Computed values

compound  space group  system  functional  remark  result
AgAl5  P4/mmm  Sn substituting for Al (site 1 of 3), 1 in 20  MACE-MPA-0 (machine-learned potential)  -  ΔE_sub 0.6 eV
monoclinic GaAlIn₈As₁₀  Cm  -  DFT (LDA)  doubtful: it includes the strain energy of another functional's geometry  ΔHf -0.2 eV atom⁻¹
cubic CaSrGe  F4̄3m  (110)-oriented surface, 7.8 Å thick layer  PBEsol+D3(BJ)  doubtful: it includes the strain energy of another functional's geometry  surface formation energy 1.0 J/m2
monoclinic SiGe₂N₄  P2₁/m  (010)-oriented surface, 7.6 Å thick layer  HSE06@PBE  -  ionization potential 6.7 eV
Y4HfCN4  I4/m  -  GAM  -  V/N 14 Å3/atom
tetragonal KRbBrI  P4/mmm  (110)-oriented surface, 10.4 Å thick layer  HSE06+D3(BJ)  -  ionization potential 6.5 eV
LiBaBi  P63/mmc  S substituting for Bi, 1 in 8  DFT (LDA)  doubtful: it includes the strain energy of another functional's geometry  ΔE_sub -0.9 eV
AlB2PAs2  Imm2  (100) surface, 8.8 Å film  HSE12s  -  computed band gap 1.3 eV